Formula, Space group, Case, Functional, Result
orthorhombic Rb2AuTaSe4, "Fddd, orthorhombic", 197Au Mössbauer spectroscopy, r2SCAN+rVV10, nuclear quadrupole splitting of Au -1.40 mm/s; zz component of the Au electric-field-gradient tensor in its principal axis system -13.2 ×10²¹ V/m²; gold electric field gradient (EFG) asymmetry parameter 0.13
hexagonal Sc4CuAuC2, "P-6m2, hexagonal", -, r²SCAN, unsigned quadrupole coupling constant (QCC) of Au 181 MHz; highest-frequency Au NQR line 90.6 MHz
cubic Mn4P6ON12, "I-43m, cubic", -, r²SCAN, √⟨u²⟩ per Cartesian component for Mn at 298 K 0.078 Å; √⟨u²⟩ per Cartesian component for P at 298 K 0.055 Å; √⟨u²⟩ per Cartesian component for O at 298 K 0.076 Å; √⟨u²⟩ per Cartesian component for N at 298 K 0.069 Å
cubic Ca3Ni6Ge2, "Im-3m, cubic", -, r²SCAN, "plasma frequency 2.39 eV; vF,rms 2.55 ×10⁵ m/s; ρ0λ product 24.0 ×10⁻¹⁶ Ω m²"
tetragonal ScCo2RhC, "P4/mmm, tetragonal", -, r2SCAN+SOC, orbital magnetic moment of cobalt with spins along c 0.038 Bohr magnetons
SiO2(100) [I-42d]/ThSe2(101), -, -, r2SCAN+rVV10, W_sep 0.92 J/m^2; interface dipole (ID) -0.91 eV
tetragonal V2WFe, "P4/mmm, tetragonal", -, r²SCAN, elastic modulus c66 47.8 GPa
EuP6N12H4, Fmm2, -, r2SCAN+U, Weiss temperature 0.16 K